Computed values

Q: What does LDA give for La2Pd (space group R-3m)?
A: The density of states within about 0.2 eV of the Fermi level is 1.265 states/eV per atom and the mean Fermi velocity is 3.545 10⁵ m/s.

Q: What does r²SCAN give for SrNiCuAu (space group Pm) (-0.5% biaxial strain in the (100) plane)?
A: The density of states within about 0.2 eV of the Fermi level is 0.457 states/eV per atom, the energy relative to the unstrained cell is 0.397 meV/atom and the mean in-plane stress, positive in tension is -0.549 GPa.

Q: What does r²SCAN give for Sr2Zn4Ga3Sn (space group P-4m2) (at 2 GPa)?
A: The density of states within about 0.2 eV of the Fermi level is 0.326 states/eV per atom.

Task: estimate the GGA-PBEsol result for orthorhombic intermetallic Fe2Pd5 (space group Immm, orthorhombic).
Answer: density of states within about 0.2 eV of the Fermi level 0.686 states/eV per atom, spin polarisation near the Fermi level -43.96 % and largest spin moment on one atom 3.162 μB

Task: estimate the LDA result for orthorhombic intermetallic MgRuGa (space group Amm2, orthorhombic).
Answer: density of states within about 0.2 eV of the Fermi level 0.384 states/eV per atom

Q: What does GGA-PBEsol give for trigonal NbWSi3C5 (space group P3m1, trigonal)?
A: The density of states within about 0.2 eV of the Fermi level is 0.316 states/eV per atom.

Q: What does r2SCAN-L give for cubic intermetallic RhPtAgAl (space group F-43m, cubic)?
A: The density of states within about 0.2 eV of the Fermi level is 0.612 states/eV per atom and the mean Fermi velocity is 4.339 10⁵ m/s.

Q: What does r²SCAN give for hexagonal intermetallic NbMo3Co3 (space group P-6m2, hexagonal) (uniaxial [11-20] strain of -2.25%, laterally clamped)?
A: The density of states within about 0.2 eV of the Fermi level is 0.875 states/eV per atom, the energy relative to the unstrained cell is 9.830 meV/atom and the uniaxial stress, positive in tension is -11.04 GPa.